Calculated properties

Crystal	Case	Functional	Remark	Core-level C 1s binding-energy shift (relative to C bonded to 3 H and N in gaseous IMe, after adding the adsorbate-free surface's work function) [eV]	Initial-state part of the C 1s shift (relative to C bonded to 3 H and N in gaseous IMe, after adding the adsorbate-free surface's work function) [eV]	Final-state (screening) part of the C 1s shift (relative to C bonded to 3 H and N in gaseous IMe, after adding the adsorbate-free surface's work function) [eV]
half-monolayer (2×1) phase of O in triply coordinated sites on Mo(110)	C atom (bonded to 3 H and N; one of 2 alike) of intact adsorbed 1,3-dimethylimidazol-2-ylidene, surface concentration Γ = 0.89 nm⁻²	r2SCAN ΔSCF on r2SCAN+rVV10 geometries	not checked against measurements	-0.47	1.67	-2.14